KCuH2 (space group I-42d); GGA-PBEsol (remark: without LO-TO splitting); maximum zone-center phonon frequency (no LO-TO splitting) 1735 cm⁻¹
Au4BP (space group P4/mmm); GGA-PBEsol (remark: without LO-TO splitting); maximum zone-center phonon frequency (no LO-TO splitting) 261 cm⁻¹
HgMg3Te4 (space group Amm2); GGA-PBEsol (remark: without LO-TO splitting); maximum zone-center phonon frequency (no LO-TO splitting) 276 cm⁻¹
LaNiAs (space group P6_3/mmc); SevenNet-0 (machine-learned potential) (remark: without LO-TO splitting); maximum zone-center phonon frequency (no LO-TO splitting) 217 cm⁻¹
B2 NiMn (space group Pm-3m), -0.8% axial strain in the [110] direction; PET-OMat-S (machine-learned potential) (remark: without LO-TO splitting); maximum zone-center phonon frequency (no LO-TO splitting) 245 cm⁻¹
Cu2Ga2S3Te (space group P3m1); rVV10 (remark: without LO-TO splitting); maximum zone-center phonon frequency (no LO-TO splitting) 254 cm⁻¹
CsKHfF6 (space group P312); r²SCAN (remark: doubtful: two programs disagree under PBEsol; without LO-TO splitting); maximum zone-center phonon frequency (no LO-TO splitting) 579 cm⁻¹
AuPd2 (space group Immm); r²SCAN (remark: without LO-TO splitting); maximum zone-center phonon frequency (no LO-TO splitting) 171 cm⁻¹
ordered In0.5Ga0.5P0.25Sb0.75 (space group P3m1), +0.8% axial strain in the [0001] direction; r²SCAN (remark: without LO-TO splitting); maximum zone-center phonon frequency (no LO-TO splitting) 309 cm⁻¹
ZrSi3C4 (space group P-4m2); GGA-PBEsol (remark: without LO-TO splitting); maximum zone-center phonon frequency (no LO-TO splitting) 831 cm⁻¹
indium bismuthide (space group P4/nmm), (001) in-plane biaxial strain of +0.8%; HSE (remark: without LO-TO splitting); maximum zone-center phonon frequency (no LO-TO splitting) 126 cm⁻¹
Rb4Li2BiSb (space group Amm2), +1.5% axial strain in the [001] direction; PET-OMat-S (machine-learned potential) (remark: without LO-TO splitting); maximum zone-center phonon frequency (no LO-TO splitting) 404 cm⁻¹
Ti2VNi (space group P4/mmm); r²SCAN (remark: without LO-TO splitting); maximum zone-center phonon frequency (no LO-TO splitting) 294 cm⁻¹
W3NbSi8 (space group P4/mmm); GGA-PBEsol (remark: without LO-TO splitting); maximum zone-center phonon frequency (no LO-TO splitting) 440 cm⁻¹
AuZn5 (space group P-62m), (0001) in-plane biaxial strain of -1.5%; HSE (remark: without LO-TO splitting); maximum zone-center phonon frequency (no LO-TO splitting) 198 cm⁻¹
BaSrCrTaO6 (space group F-43m), under an applied pressure of 6 GPa; HSE12 (remark: not the ground state; without LO-TO splitting); maximum zone-center phonon frequency (no LO-TO splitting) 897 cm⁻¹